r²SCAN+D3(BJ) gives S_i^× in rhombohedral ordered In0.25Ga0.75S (#160) (32-atom simulation cell, with respect to the elemental phases) an E_form of 1.90 eV. DFT-PBEsol gives Va_O^× (site 1 of 2) in tetragonal Ge2 O8 Ta1 Y1 (#82) (24-atom simulation cell, with respect to the elemental phases) an E_form of 3.69 eV. DFT-PBEsol gives H_i^× in tetragonal C1 La5 Se4 (#79) (40-atom simulation cell, with respect to the elemental phases) an E_form of -0.57 eV. DFT-PBEsol gives Va_O^× in cubic Al1 Ba2 O6 Ta1 (#225) (40-atom simulation cell, with respect to the elemental phases) an E_form of 6.61 eV.